T′-La2CuO4 (I4/mmm), (100) surface, 10.0 Å film
functional: PBEsol+D3(BJ)
work function: 4.39 eV

GaP, point defect Te<sub>P</sub>, 1 in every 27 substituted
functional: r²SCAN
lattice constant a: 5.474 Å
mean distance from the doped site to its 4 nearest neighbours: 2.642 Å
change in volume per atom: 1.215 %

CuAl<sub>3</sub> (P-3m1), neutral point defect V<sub>Cu</sub>, Cu-rich environment, 36 atoms per supercell
functional: PBEsol
defect formation energy: 0.76 eV

(11-20)-oriented CoFe surface (P-6m2), 8.6 Å thick layer
functional: PBE
remark: doubtful
work function: 4.47 eV

WCTe (Cmc2<sub>1</sub>), two-dimensional structure, 3-layer stack
functional: PBE+D3(BJ)
mean distance to the nearest neighbour: 2.288 Å
height between the outermost atoms: 20.99 Å
mean spacing of the layers: 7.435 Å

(010)-oriented Al<sub>6</sub>AsP<sub>2</sub>Sb<sub>3</sub> surface (Cm), 18.6 Å thick layer
functional: PBE0@PBE
theoretical band gap: 1.58 eV

AlB2-type LuB<sub>2</sub>
functional: r²SCAN
density of states within about 0.2 eV of the Fermi level: 0.262 states/eV per atom
mean Fermi velocity: 7.240 10⁵ m/s

MgTiAgTl, (110) film, about 10 Å thick, with In for the outermost Tl
functional: PBE
net moment: 0.07 μB per atom

Co2ZrSi2 (I4/mmm), (100) surface, 5.6 Å film
functional: SevenNet-l3i5 (machine-learned potential)
surface energy: 2.17 J/m²

MgScGaSnN4 (Pm), Si substituting for N (next to 1 Ga, 2 Mg and 1 Sn), under +3.6% of biaxial strain in the (100) plane (on the ordered crystal's own axes), 1 in 16
functional: MACE-MPA-0 (machine-learned potential)
substitution energy: 3.45 eV

ordered Ge<sub>0.5</sub>Si<sub>0.5</sub>O<sub>2</sub> (C2), point defect N<sub>O</sub> (site 2 of 5), 1 in every 24 substituted
functional: PBEsol+D3(BJ)
net spin moment of the cell: 1 μB
largest spin moment on one atom: 0.706 μB

Hf2ZrS6 (C2/m), sheet, 1 layer
functional: PBE+D3(BJ)
cleavage energy: 0.40 J/m²

(100)-oriented ordered RuGe<sub>0.5</sub>Si<sub>0.5</sub> surface (P2<sub>1</sub>), 9.5 Å thick layer
functional: PBE
remark: doubtful: it includes the strain energy of another functional's geometry
surface energy: 1.73 J/m²

HfZrCN (P3m1)
functional: PBE
bulk modulus: 235 GPa

L10 ZnPd (P4/mmm), Pt substituting for Pd, 1 in 16
functional: r²SCAN
density of states within about 0.4 eV of the Fermi level: 0.233 states/eV per atom

GaAs, thin film exposing the (10-10) face, roughly 10 Å in thickness, outermost As sites occupied by N
functional: PBE
ionization potential: 4.87 eV